With r2SCAN+rVV10, we obtain for Ge3Se5F2 (space group P-1, #2) a bulk modulus K of 17 GPa.

With hybrid DFT (HSE06), we obtain for ZrTeO5 (space group C2/c, #15) a computed E_gap of 3.67 eV.

Calculations on LiV4C4 (space group I4/mmm) with DFT (r2SCAN) yield an area-averaged γ of the equilibrium crystal shape (ECS) of 1.23 J m⁻², a proportion of the equilibrium particle surface occupied by the dominant facet type of 46 %, a flatness of the crystal's equilibrium form of 1.57, an elongation of the Wulff shape of 1, a sphericity of the Wulff shape of 0.81 and a formation energy of a 5 nm nanoparticle of -0.376 eV atom⁻¹.

With DFT (r2SCAN), we obtain for Zn2GaPN4 (space group Pmn21) a magnetic moment per atom of 0.00 μ_B/atom.

Calculations on hexagonal close-packed Rh with DFT (r2SCAN) yield a bulk modulus K of 281 GPa. In the lab, Rh (Fm-3m) shows a bulk modulus of 270.4 GPa (measurement temperature between 1 and 300 K).

With r2SCAN+U, we obtain for the (011) surface of Fe3V2O8(AsO4) (space group Cmcm) a surface formation energy of 1.06 J m⁻².

Calculations on lanthanum niobium oxide (La4Nb6O19) (space group I222, #23) with DFT (r2SCAN) yield a formation energy of -3.20 eV atom⁻¹.

With DFT (r2SCAN), we obtain for the (100) facet of intermetallic Hf3NiPt2 (space group C2/c, #15) (treated as non-magnetic) a surface formation energy of 1.82 J m⁻².

With hybrid DFT (HSE06), we obtain for calcium tin nitride (CaSnN2) (space group R-3m, #166) a magnetic moment per atom of 0.00 μ_B/atom.

With the study of a defect (r2SCAN+rVV10, along one configuration coordinate), we obtain for a phosphorus-on-sulfur substitution in Cd2SiS4 (space group I-42m, #121) an acceptor emission bandwidth at RT of 0.47 eV and a defect electron-phonon coupling strength (Huang-Rhys S) of 22.9.

Calculations on Hf3CoPt2Sn3 (space group Imm2) with DFT (r2SCAN) yield a bulk modulus K of 144 GPa.

Calculations on CsSc2Zr5N8 (space group P-6m2) with r2SCAN+rVV10 yield a calculated density of 6.28 g/cm^3, a cohesive energy of 6.73 eV atom⁻¹ and a N(EF) of 0.131 per eV per atom.